crystal & system & method & remark & ¹⁷O quadrupolar coupling constant C_Q [MHz] & asymmetry parameter of the nuclear quadrupole interaction \\
\hline
a-InGaZnO₄ (cooling rate 3 K/ps) & O atom (bonded to 1 In, 2 Ga and 1 Zn; 2.64 Å from the defect) at an O vacancy holding one H (charge -1; as H on metal; the missing O was bonded to 2 Ga and 2 Zn; nearest metals Zn at 1.3 Å, Zn at 1.6 Å, Ga at 2.3 Å, In at 2.8 Å and Ga at 3.2 Å) & DFT (r2SCAN) & such values missed their lab check; a learned potential made the glass; it may ionize in a larger cell; metals trap two of the electrons, and in HSE06 such forms are almost never as stable as charge +1 & 3.58 & 0.61 \\